compound; system; method; remark; result
non-crystalline InGaZnO4 formed by cooling at 3 kelvin per picosecond; "O atom (bonded to 1 In, 2 Ga and 1 Zn; to 2 Ga and 1 Zn without the defect; 3.83 Å from the defect) at an O vacancy holding one H (charge -1; as H on metal; the missing O was bonded to 2 In, 1 Ga and 1 Zn; nearest metals In at 1.3 Å, In at 2.1 Å, Ga at 2.3 Å, Zn at 2.7 Å and Ga at 3.4 Å)"; r²SCAN; "such values missed their lab check; a learned potential made the glass; metals trap two of the electrons, and in HSE06 such forms are almost never as stable as charge +1"; "C_Q(¹⁷O) -3.97 MHz; quadrupolar asymmetry parameter η_Q 0.67"
a-SiO2 surface, OH coverage 4.1 nm⁻²; reaction O-H* + SiH4 → O-SiH3* + H2 (first ligand exchange), 1.45 nm² surface cell; r²SCAN+rVV10; one patch of a glass that a learned potential made; transition-state Bader charge of the reacting Si atom 2.89 e